DFT results

Formula; Space group; Method; Net magnetic moment [μB/atom]; lab value
VMo₂O₆; Pmn2₁; r2SCAN+U; 0.56; -
NaCl-type lanthanum monoantimonide; -; r2SCAN+rVV10; 0.00; -
GdAl₂; Fd-3m; r2SCAN; 2.52; saturation moment per atom = 2.3 μB (MgCu2 type (C15), 0 K)
LaPaS₄; R-3m; r2SCANh; 0.00; -
Ti4SnC3; P63/mmc; r2SCAN; 0.00; -
MgFeSi₂O₆; C2/c; r2SCAN+U; 0.00; -
Y₂ScTe₄; C2/m; PBEsol; 0.00; -
Ta₆Fe₇ μ phase; -; r2SCAN+rVV10; 0.00; -